[hybrid DFT (HSE06)] Sn2TiSe5Te (space group P3m1): calculated band gap = 0.00 eV
[TASK] PbNa2GeO4 (space group I222), keeping the PbAg2GeO4 lattice: calculated band gap = 4.15 eV
[DFT (PBEsol)] Hf2Ni4ZnGa (space group P-3m1), +1.6% [1-100] uniaxial strain, lateral dimensions fixed: calculated band gap = 0.00 eV
[hybrid DFT (HSE06)] Cu7Pb (space group Fm-3m): calculated band gap = 0.00 eV
[HSE12s] Pb2Cd2SnSe5 (space group P-1): calculated band gap = 0.68 eV
[OFR2] CoPt6In (space group P4/mmm), (001) biaxial strain, ε = +1% (remark: not the ground state): calculated band gap = 0.00 eV
[r2SCANh] C3H9ClPb (space group P21/m): calculated band gap = 4.96 eV
[N12] ordered MgS0.25Se0.5Te0.25 (space group C2): calculated band gap = 2.42 eV
[AK13] LuBiO4 (space group P21/c), [001] axis strained uniaxially by +1%: calculated band gap = 1.50 eV
[hybrid DFT (HSE06)] Sc2S2Se (space group Immm), +3% shear strain between [001] and [100]: calculated band gap = 2.17 eV
[hybrid DFT (HSE06)] K6OSe2 (space group P-3m1), [1-100]–[0001] shear strain: +1.5%: calculated band gap = 2.69 eV
[vdW-DF-cx] TiMo2SiN2 (space group P4mm): calculated band gap = 0.00 eV
[hybrid DFT (HSE06)] Zr2FeIr2CoAl2 (space group P-4m2): calculated band gap = 0.00 eV
[revM06] 2H-SrNiO3, P = 3 GPa: calculated band gap = 5.00 eV
[HSE06+D3] C14H14N4O4 (space group P-1): calculated band gap = 3.17 eV
[DFT (r2SCAN)] LaMnAl (space group Imma): calculated band gap = 0.00 eV